Computed values

Task: estimate the AMSET without the carriers' screening of phonons (r2SCAN's bands fitted to HSE06's, with spin-orbit coupling) result for MgBe2Se3 [Cmc21] (temperature: 900, bands: hse06, carriers: electrons, doping: 19).
Answer: S (AMSET, n_e = 10¹⁹ cm⁻³, T = 900 K) -526 μV K⁻¹, AMSET-calculated power factor (PF) at 900 K, maximised over electron concentration 30.6 μW/(cm K²), maximum n-type power factor along the best axis at 900 K (AMSET) 33.0 μW/(cm K²), AMSET n-type PF_best/PF_worst at 900 K and the optimal doping for the best axis 1.1 and maximum figure of merit zT under electron doping at 900 K using an assumed lattice thermal conductivity 1.39

Task: estimate the AMSET without the carriers' screening of phonons (r2SCAN's bands fitted to HSE06's, with spin-orbit coupling) result for As2Te2S [R-3m].
Answer: S (AMSET, n_e = 10¹⁹ cm⁻³, T = 900 K) -329 μV K⁻¹ and intrinsic electron–polar-phonon scattering rate at 900 K 101.8 per ps

Q: What does AMSET without the carriers' screening of phonons (r2SCAN's bands fitted to HSE06's, with spin-orbit coupling) give for Mg2Ge2As3P [C2]?
A: The S (AMSET, n_e = 10¹⁹ cm⁻³, T = 900 K) is -455 μV K⁻¹, the intrinsic electron–polar-phonon scattering rate at 900 K is 62.2 per ps, the relative contribution of polar optical phonons to electron scattering in the pure crystal at 900 K is 85 % and the AMSET n-type conductivity at 900 K for n = 10¹⁹ cm⁻³ is 63 S/cm.

Task: estimate the AMSET without the carriers' screening of phonons (r2SCAN's bands fitted to HSE06's, with spin-orbit coupling) result for chalcopyrite AGS [I-42d].
Answer: S (AMSET, n_e = 10¹⁹ cm⁻³, T = 900 K) -235 μV K⁻¹ and intrinsic electron–polar-phonon scattering rate at 900 K 121.5 per ps

Q: What does AMSET without the carriers' screening of phonons (r2SCAN's bands fitted to HSE06's, with spin-orbit coupling) give for zirconium(IV) selenide [P-3m1]?
A: The S (AMSET, n_e = 10¹⁹ cm⁻³, T = 900 K) is -214 μV K⁻¹, the electron mobility μ_e at 900 K along the second-highest-mobility axis (AMSET) is 13 cm²/Vs, the intrinsic electron–polar-phonon scattering rate at 900 K is 308.1 per ps, the relative contribution of polar optical phonons to electron scattering in the pure crystal at 900 K is 94 %, the AMSET n-type PF_best/PF_worst at 900 K and the optimal doping for the best axis is 20.7 and the maximum n-type power factor along the best axis at 900 K (AMSET) is 42.7 μW/(cm K²).

Q: What does AMSET without the carriers' screening of phonons (r2SCAN's bands fitted to HSE06's, with spin-orbit coupling) give for InGa3O6 [R3] (temperature: 900, bands: hse06, carriers: electrons, doping: 19)?
A: The S (AMSET, n_e = 10¹⁹ cm⁻³, T = 900 K) is -240 μV K⁻¹, the AMSET-calculated power factor (PF) at 900 K, maximised over electron concentration is 2.6 μW/(cm K²), the maximum n-type power factor along the best axis at 900 K (AMSET) is 2.7 μW/(cm K²), the AMSET n-type PF_best/PF_worst at 900 K and the optimal doping for the best axis is 1.0 and the maximum figure of merit zT under electron doping at 900 K using an assumed lattice thermal conductivity is 0.19.

Task: estimate the AMSET without the carriers' screening of phonons (r2SCAN's bands fitted to HSE06's, with spin-orbit coupling) result for Cu2MgGeTe4 [I-42m].
Answer: S (AMSET, n_e = 10¹⁹ cm⁻³, T = 900 K) -357 μV K⁻¹ and intrinsic electron–polar-phonon scattering rate at 900 K 38.7 per ps

Task: estimate the AMSET without the carriers' screening of phonons (r2SCAN's bands fitted to HSE06's, with spin-orbit coupling) result for Ba2SrUO6 [P21/c].
Answer: S (AMSET, n_e = 10¹⁹ cm⁻³, T = 900 K) -615 μV K⁻¹ and relative contribution of polar optical phonons to electron scattering in the pure crystal at 900 K 62 %

Q: What does AMSET without the carriers' screening of phonons (r2SCAN's bands fitted to HSE06's, with spin-orbit coupling) give for CdBe4Te5 [I-4] (temperature: 900, bands: hse06, carriers: electrons, doping: 19)?
A: The S (AMSET, n_e = 10¹⁹ cm⁻³, T = 900 K) is -461 μV K⁻¹, the AMSET-calculated power factor (PF) at 900 K, maximised over electron concentration is 27.3 μW/(cm K²), the maximum n-type power factor along the best axis at 900 K (AMSET) is 32.9 μW/(cm K²), the AMSET n-type PF_best/PF_worst at 900 K and the optimal doping for the best axis is 1.4 and the maximum figure of merit zT under electron doping at 900 K using an assumed lattice thermal conductivity is 1.35.

Task: estimate the AMSET without the carriers' screening of phonons (r2SCAN's bands fitted to HSE06's, with spin-orbit coupling) result for Cu2ZnSiTe3S [Cm].
Answer: S (AMSET, n_e = 10¹⁹ cm⁻³, T = 900 K) -313 μV K⁻¹, intrinsic electron–polar-phonon scattering rate at 900 K 62.3 per ps and relative contribution of polar optical phonons to electron scattering in the pure crystal at 900 K 82 %

Task: estimate the AMSET without the carriers' screening of phonons (r2SCAN's bands fitted to HSE06's, with spin-orbit coupling) result for CaAl2Sb2O7 [R-3] (temperature: 900, bands: hse06, carriers: electrons, doping: 19).
Answer: S (AMSET, n_e = 10¹⁹ cm⁻³, T = 900 K) -495 μV K⁻¹, AMSET-calculated power factor (PF) at 900 K, maximised over electron concentration 4.7 μW/(cm K²), maximum n-type power factor along the best axis at 900 K (AMSET) 7.0 μW/(cm K²), AMSET n-type PF_best/PF_worst at 900 K and the optimal doping for the best axis 134.7 and maximum figure of merit zT under electron doping at 900 K using an assumed lattice thermal conductivity 0.36

Q: What does AMSET without the carriers' screening of phonons (r2SCAN's bands fitted to HSE06's, with spin-orbit coupling) give for chalcopyrite ZnSnP2 [I-42d]?
A: The S (AMSET, n_e = 10¹⁹ cm⁻³, T = 900 K) is -489 μV K⁻¹, the intrinsic electron–polar-phonon scattering rate at 900 K is 49.9 per ps, the relative contribution of polar optical phonons to electron scattering in the pure crystal at 900 K is 80 % and the AMSET n-type conductivity at 900 K for n = 10¹⁹ cm⁻³ is 86 S/cm.

Task: estimate the AMSET without the carriers' screening of phonons (r2SCAN's bands fitted to HSE06's, with spin-orbit coupling) result for 1T-tin(IV) selenide.
Answer: S (AMSET, n_e = 10¹⁹ cm⁻³, T = 900 K) -432 μV K⁻¹, intrinsic electron–polar-phonon scattering rate at 900 K 161.5 per ps, relative contribution of polar optical phonons to electron scattering in the pure crystal at 900 K 83 % and AMSET n-type conductivity at 900 K for n = 10¹⁹ cm⁻³ 41 S/cm

Q: What does AMSET without the carriers' screening of phonons (r2SCAN's bands fitted to HSE06's, with spin-orbit coupling) give for Ga2SiTe [I-42d]?
A: The S (AMSET, n_e = 10¹⁹ cm⁻³, T = 900 K) is -491 μV K⁻¹, the intrinsic electron–polar-phonon scattering rate at 900 K is 53.0 per ps, the relative contribution of polar optical phonons to electron scattering in the pure crystal at 900 K is 78 % and the AMSET n-type conductivity at 900 K for n = 10¹⁹ cm⁻³ is 80 S/cm.

Q: What does AMSET without the carriers' screening of phonons (r2SCAN's bands fitted to HSE06's, with spin-orbit coupling) give for Mg2CdZn2Se5 [C2] (temperature: 900, bands: hse06, carriers: electrons, doping: 19)?
A: The S (AMSET, n_e = 10¹⁹ cm⁻³, T = 900 K) is -222 μV K⁻¹, the AMSET-calculated power factor (PF) at 900 K, maximised over electron concentration is 4.2 μW/(cm K²), the maximum n-type power factor along the best axis at 900 K (AMSET) is 4.3 μW/(cm K²), the AMSET n-type PF_best/PF_worst at 900 K and the optimal doping for the best axis is 1.0 and the maximum figure of merit zT under electron doping at 900 K using an assumed lattice thermal conductivity is 0.30.

Q: What does AMSET without the carriers' screening of phonons (r2SCAN's bands fitted to HSE06's, with spin-orbit coupling) give for α-antimony tritelluride?
A: The S (AMSET, n_e = 10¹⁹ cm⁻³, T = 900 K) is -133 μV K⁻¹ and the intrinsic electron–polar-phonon scattering rate at 900 K is 69.0 per ps.

Q: What does AMSET without the carriers' screening of phonons (r2SCAN's bands fitted to HSE06's, with spin-orbit coupling) give for ZrSnSe4 [P-3m1] (temperature: 900, bands: hse06, carriers: electrons, doping: 19)?
A: The S (AMSET, n_e = 10¹⁹ cm⁻³, T = 900 K) is -450 μV K⁻¹, the AMSET-calculated power factor (PF) at 900 K, maximised over electron concentration is 15.2 μW/(cm K²), the maximum n-type power factor along the best axis at 900 K (AMSET) is 22.5 μW/(cm K²), the AMSET n-type PF_best/PF_worst at 900 K and the optimal doping for the best axis is 19.2 and the maximum figure of merit zT under electron doping at 900 K using an assumed lattice thermal conductivity is 0.80.

Task: estimate the AMSET without the carriers' screening of phonons (r2SCAN's bands fitted to HSE06's, with spin-orbit coupling) result for Cu2AlBSe4 [I-4].
Answer: S (AMSET, n_e = 10¹⁹ cm⁻³, T = 900 K) -438 μV K⁻¹, intrinsic electron–polar-phonon scattering rate at 900 K 90.1 per ps and relative contribution of polar optical phonons to electron scattering in the pure crystal at 900 K 88 %

Task: estimate the AMSET without the carriers' screening of phonons (r2SCAN's bands fitted to HSE06's, with spin-orbit coupling) result for TlLaF4 [Pnma] (temperature: 900, bands: hse06, carriers: electrons, doping: 19).
Answer: S (AMSET, n_e = 10¹⁹ cm⁻³, T = 900 K) -453 μV K⁻¹, AMSET-calculated power factor (PF) at 900 K, maximised over electron concentration 2.5 μW/(cm K²), maximum n-type power factor along the best axis at 900 K (AMSET) 6.4 μW/(cm K²), AMSET n-type PF_best/PF_worst at 900 K and the optimal doping for the best axis 527.0 and maximum figure of merit zT under electron doping at 900 K using an assumed lattice thermal conductivity 0.20

Q: What does AMSET without the carriers' screening of phonons (r2SCAN's bands fitted to HSE06's, with spin-orbit coupling) give for ZnBeTe2 [P-4m2]?
A: The S (AMSET, n_e = 10¹⁹ cm⁻³, T = 900 K) is -397 μV K⁻¹ and the intrinsic electron–polar-phonon scattering rate at 900 K is 105.8 per ps.

Q: What does AMSET without the carriers' screening of phonons (r2SCAN's bands fitted to HSE06's, with spin-orbit coupling) give for Al4Sb3As [P-43m]?
A: The S (AMSET, n_e = 10¹⁹ cm⁻³, T = 900 K) is -305 μV K⁻¹ and the intrinsic electron–polar-phonon scattering rate at 900 K is 34.8 per ps.

Q: What does AMSET without the carriers' screening of phonons (r2SCAN's bands fitted to HSE06's, with spin-orbit coupling) give for CaCd2Te3 [Cc]?
A: The S (AMSET, n_e = 10¹⁹ cm⁻³, T = 900 K) is -239 μV K⁻¹, the intrinsic electron–polar-phonon scattering rate at 900 K is 172.9 per ps and the relative contribution of polar optical phonons to electron scattering in the pure crystal at 900 K is 94 %.

Task: estimate the AMSET without the carriers' screening of phonons (r2SCAN's bands fitted to HSE06's, without spin-orbit coupling) result for Na3TeF [Pm-3m] (temperature: 900, bands: hse06, carriers: electrons, doping: 19).
Answer: S (AMSET, n_e = 10¹⁹ cm⁻³, T = 900 K) -268 μV K⁻¹, AMSET-calculated power factor (PF) at 900 K, maximised over electron concentration 1.9 μW/(cm K²), maximum n-type power factor along the best axis at 900 K (AMSET) 1.9 μW/(cm K²), AMSET n-type PF_best/PF_worst at 900 K and the optimal doping for the best axis 1.0 and maximum figure of merit zT under electron doping at 900 K using an assumed lattice thermal conductivity 0.15

Task: estimate the AMSET without the carriers' screening of phonons (r2SCAN's bands fitted to HSE06's, with spin-orbit coupling) result for Zn5SeS4 [I-4] (temperature: 900, bands: hse06, carriers: electrons, doping: 19).
Answer: S (AMSET, n_e = 10¹⁹ cm⁻³, T = 900 K) -231 μV K⁻¹, AMSET-calculated power factor (PF) at 900 K, maximised over electron concentration 4.6 μW/(cm K²), maximum n-type power factor along the best axis at 900 K (AMSET) 4.6 μW/(cm K²), AMSET n-type PF_best/PF_worst at 900 K and the optimal doping for the best axis 1.0 and maximum figure of merit zT under electron doping at 900 K using an assumed lattice thermal conductivity 0.32